the oxidative addition Ni(CO)₃(g) + HBr(g) → NiHBr(CO)₃(g) was studied in CCSD(T)//ωB97X-D3(BJ) (remark: the same calculation in ωB97M-V missed its lab check on transition metals' reaction enthalpies; a large T1 diagnostic), where its enthalpy change of the reaction at 298 K equals -18.7 kJ mol⁻¹.

the hydrogen interstitial (H_i) in the vicinity of the monolayer MoS₂/a-Al₂O₃ interface (0.4 Å into the monolayer MoS2 from interface 1, bonded to 1 O at charge +1, bonded to 1 S at charge -1) was studied in TASK (remark: one site in one model; includes a wider rearrangement of the stack; its depth differs with its charge; the same calculation in HSE06 missed its lab check), where its effective correlation energy U (negative for negative-U behavior), charge state 0 equals -2.32 eV.